DFT results

[LAK on r²SCAN geometries] a-InGaZnO4, O atom (neighbours Ga at 1.88 Å (which has 3 O), Zn at 1.97 Å (4 O), Zn at 2.03 Å (5 O), In at 2.20 Å (5 O); 3.29 Å from the defect) at an O vacancy holding one H (charge 0; as H on metal; the missing O was bonded to 1 In, 1 Ga and 2 Zn; nearest metals Zn at 2.0 Å, Zn at 2.0 Å, Ga at 2.5 Å, In at 2.6 Å and Ga at 3.3 Å) (remark: not checked against measurements; a learned potential made the glass; this form is never the stable one in HSE06): ¹⁷O isotropic hyperfine coupling constant = -58.2 MHz, ¹⁷O hyperfine tensor eigenvalue closest to zero = -48.2 MHz, ¹⁷O hyperfine coupling Ayy (intermediate-magnitude principal value) = -48.6 MHz, ¹⁷O hyperfine principal value (largest in magnitude) = -77.9 MHz